Sr$_2$CaGa$_2$Ge$_2$ (Immm, No. 71) / r²SCAN / colour CIELAB (L*): 72 / colour CIELAB (a*): -1 / colour CIELAB (b*): -5 / colour CIELAB (C*): 5
Y$_3$PTe$_2$ (C2/m, No. 12) / r2SCAN+rVV10 / colour CIELAB (L*): 55 / colour CIELAB (a*): -3 / colour CIELAB (b*): -2 / colour CIELAB (C*): 4
Ca2Pd4GaSi3 (P-4m2) / r²SCAN / colour CIELAB (L*): 87 / colour CIELAB (a*): -4 / colour CIELAB (b*): 8 / colour CIELAB (C*): 9
ZnGa$_3$Al$_4$ (Imm2, No. 44) / r²SCAN / colour CIELAB (L*): 95 / colour CIELAB (a*): 0.00 / colour CIELAB (b*): 0.00 / colour CIELAB (C*): 0.00
CaPdSb (Pnma, No. 62) / r²SCAN / colour CIELAB (L*): 64 / colour CIELAB (a*): -5 / colour CIELAB (b*): -8 / colour CIELAB (C*): 10
Hf$_3$PdPt$_{12}$ (P4/mmm, No. 123) / r²SCAN / colour CIELAB (L*): 81 / colour CIELAB (a*): 1 / colour CIELAB (b*): 3 / colour CIELAB (C*): 3
AgIrTe$_4$ (P2/m, No. 10) / r2SCAN+rVV10 / colour CIELAB (L*): 76 / colour CIELAB (a*): 1 / colour CIELAB (b*): 3 / colour CIELAB (C*): 3
Sc$_3$AlO (P6$_3$/mmc, No. 194) / r²SCAN / colour CIELAB (L*): 75 / colour CIELAB (a*): -3 / colour CIELAB (b*): 6 / colour CIELAB (C*): 7
Y$_6$Ge$_2$SiSe$_3$ (C2/m, No. 12) / r2SCAN+rVV10 / colour CIELAB (L*): 65 / colour CIELAB (a*): 3 / colour CIELAB (b*): 2 / colour CIELAB (C*): 4
Mg$_2$Pt$_9$Au (P4/mmm, No. 123) / r²SCAN / colour CIELAB (L*): 85 / colour CIELAB (a*): 1 / colour CIELAB (b*): 3 / colour CIELAB (C*): 3
Ti3Fe4Zn (P4/mmm) / r²SCAN / colour CIELAB (L*): 75 / colour CIELAB (a*): -1 / colour CIELAB (b*): 1 / colour CIELAB (C*): 1
YNi$_2$Al$_2$ (I4/mmm, No. 139) / r²SCAN / colour CIELAB (L*): 76 / colour CIELAB (a*): 6 / colour CIELAB (b*): 5 / colour CIELAB (C*): 8